Within r²SCAN+rVV10, CsNaAgCl$_{3}$ (space group P2$_{1}$/m) is found to have a minimum silver–chlorine bond distance d$_{min}$ of 2.54 Å, a minimum sodium–chlorine bond distance d$_{min}$ of 2.69 Å and a minimum cesium–chlorine bond distance d$_{min}$ of 3.36 Å.
Within r2SCAN, ZrTi$_{2}$PtN (space group P4/mmm) is found to have a total spin mag. moment incl. SO coupling of 0.39 μB per formula unit.
V$_{6}$W$_{3}$Mo (space group P2$_{1}$/m) was studied in r2SCAN, where its per-atom electron population of the occupied V(3d) states equals 3.9, its vanadium 3d band centre (filled states only, Fermi level at zero) equals -1.57 eV, its per-atom electron population of the occupied W(5d) states equals 5.1, its tungsten 5d band centre (filled states only, Fermi level at zero) equals -2.21 eV, its per-atom electron population of the occupied Mo(4d) states equals 5.4 and its molybdenum 4d band centre (filled states only, Fermi level at zero) equals -2.10 eV.
Within r2SCAN, Rh$_{7}$SnBi$_{2}$Te$_{2}$ (space group C2/m) is found to have a ΔH$_{f}$ of -0.23 eV atom⁻¹.
Within r2SCAN, YSc3 (space group Cmcm) is found to have an electric field gradient (EFG) V$_{zz}$ at yttrium nuclei of 1.95 ×10²¹ V/m² and a η$_{Q}$(Y) of 0.32.
Within r²SCAN+rVV10, AmCl$_{5}$ (space group P$\bar{1}$) is found to have an effective electron mass at 23° to the [011] direction of 1.9 m₀, an effective electron mass at 10° to the [01$\bar{1}$] direction of 3.8 m₀ and a CB effective mass m$_{e}$* at 12° from the a* direction of 4.7 m₀.
SrPt$_{2}$GaGe (space group P4/nmm) was studied in r2SCAN, where its per-atom electron population of the occupied Ge(4s) states equals 1.5, its germanium 4s band centre (filled states only, Fermi level at zero) equals -8.86 eV, its per-atom electron population of the occupied Ge(4p) states equals 2.9 and its germanium 4p band centre (filled states only, Fermi level at zero) equals -3.60 eV.
Within r2SCAN, Hf$_{2}$Pd$_{9}$Zn (space group P4/mmm) is found to have an electric field gradient (EFG) V$_{zz}$ at zinc nuclei of 0.56 ×10²¹ V/m², a η$_{Q}$(Zn) of 0.00, a Zn quadrupolar coupling constant C$_{Q}$ (absolute value) of 1.64 MHz and a highest nuclear quadrupole resonance frequency of zinc of 0.492 MHz.
Within r2SCAN, Sc$_{5}$Zr$_{3}$N$_{8}$ (space group R$\bar{3}$m) is found to have a dip position in the reflection spectrum of 550 nm and a reflectance at the local minimum of the reflection spectrum of 1 %.
C$_{12}$H$_{10}$Cl$_{2}$N$_{2}$O$_{2}$ (space group P$\bar{1}$) was studied in r²SCAN+rVV10, where its energy above hull (E$_{hull}$) equals 356 meV per atom, its cohesion energy equals 4.91 eV atom⁻¹ and its theoretical density equals 1.58 g/cc.
Within r2SCAN, LiCaMgSiN3 (space group C2/m) is found to have a bulk modulus K of 110 GPa.
Ti$_{6}$AuGa$_{5}$ (space group Immm) was studied in r2SCAN, where its net magnetization equals 0.00 μB per atom.
Within r2SCAN, Cs$_{4}$CaU$_{3}$O$_{12}$ (space group Im$\bar{3}$m) is found to have an average electron effective mass of 46.00 m₀.
Within r2SCAN, Sr2Ir4Sn3Bi (space group P-4m2) is found to have a ρ × λ (worst axis) of 53.7 ×10⁻¹⁶ Ω m².
Ag$_{5}$Au (space group P4/mmm) was studied in r2SCAN, where its free-carrier plasma energy without interband screening equals 8.82 eV, its lowest unscreened intraband plasma energy over electric-field directions equals 8.25 eV, its plasmonic figure of merit −ε′/ε″ at 633 nm equals 12, its solar absorptance of an opaque sample equals 10 %, its VLT (10 nm film) equals 61 % and its energy width ΔE of the hyperbolic window equals 0.00 eV.
Within r²SCAN+rVV10 shifted to the HSE06 gap, Tl2TiI2Br4 (space group I4/mmm, No. 139) is found to have a refractive index at 589 nm (E ⊥ c) of 2.91 and a refractive index at 589 nm for light polarized along c of 2.77.